Calculations on rhombohedral Sc2Pt8GaSb (scandium platinum gallium antimonide) [R3m] (P = 12 GPa) with PET-OMAD-S (machine-learned potential) yield a V/N of 16 Å3/atom.
With PET-OMat-S (machine-learned potential), we obtain for rhombohedral Al8BGe5 [R-3m] an elastic constant C44 of 10.95 GPa, an isotropic Poisson ratio (VRH) of 0.389, a polycrystalline longitudinal elastic wave velocity vl of 4.889 km/s, a transverse elastic wave velocity in the polycrystal of 2.087 km/s and a Debye temperature from elastic constants of 255.4 K.